Simulation summary

Compound & Symmetry & Case & Functional & Remark & Result \\
\hline
pseudomorphic Au overlayer on clean TiN(100) & - & 1 monolayer & r²SCAN+rVV10 & - & Φ 4.52 eV; min. distance, first deposited layer to substrate titanium atoms 2.69 Å; Bader charge q per atom, first atomic layer -0.23 e; abs(m$_s$) per atom in the topmost layer, Hirshfeld partitioning 0.00 μB; first moment of the top layer's d-projected DOS relative to E$_F$ -3.40 eV \\
Ru (ruthenium) & P6$_3$/mmc, hexagonal & freestanding (11$\bar{2}$0) thin film (t = 0.27 nm), 2 atomic layers & PBEsol on rescaled r²SCAN geometries & this method missed its lab check on elements' work functions & work function Φ 4.59 eV \\
P adatom overlayer on Rh(111) & - & 1.01 nm² cell & rev-vdW-DF2 & - & electron work function at a surface coverage of 13.9 nm⁻² 5.08 eV; layer-averaged Bader charge of the adsorbates at a surface density of 13.9 nm⁻² 0.10 e; electron work function at a surface coverage of 15.9 nm⁻² 4.85 eV; layer-averaged Bader charge of the adsorbates at a surface density of 15.9 nm⁻² 0.07 e \\
clean (100) surface of TiN & - & full inhibitor layer of hexanethiol (bound by HexSH → C6H13S* + ½ H2), 1.78 nm² cell, 5.6 molecules per nm² & r²SCAN+rVV10 & - & Φ 3.75 eV \\